Computed values

r2SCAN+rVV10 predicts that CaAu₄Sb₂ [R3̄m, rhombohedral] (remark: doubtful: it includes the strain energy of another functional's geometry) has a ΔHf of -0.31 eV per atom.
PBEsol gives Fr₂KScCl₆ [Fm3̄m, cubic] (constrained to the Fr₂KAlCl₆ lattice) a median optical transition energy of 9.268 eV.
PBEsol+SOC gives Mg6MnO8 [Fm-3m] (+1% uniaxial strain along [001]) a largest atomic spin magnetic moment of 2.748 Bohr magnetons and a highest atom-resolved orbital moment mL in absolute value of 0.016 Bohr magnetons.
r²SCAN gives Ba₂Pd₆GaAs [R3̄m, rhombohedral] (uniaxially strained by -1.5% along [0001], zero transverse strain) an avg. NN distance rNN of 2.609 angstrom, a shortest bond length from Ga to its first coordination sphere of 2.488 angstrom and a longest Ga bond length in the first coordination shell of 2.488 angstrom.
B3LYP predicts that Sn₂SeTe [Cm, monoclinic] (uniaxially strained by +1% along [100], zero transverse strain) has a calculated band gap of 1.16 eV.
SCAN gives In₃Al₂P₃As₂ [R3m, rhombohedral] (external pressure of 1 GPa) a calculated band gap of 1.09 eV.
PBEsol gives KLuO₂ [P6₃/mmc, hexagonal] (external pressure of 20 GPa) a cell volume per atom of 12.8 Å³/atom.
HSE06 gives SrO [Pm-3m] (at 10 GPa) a calculated smallest direct gap of 4.312 eV. As measured, SrO (NaCl structure, Fm-3m) at ambient pressure has a smallest direct gap of 5.79 eV (2 K, at X).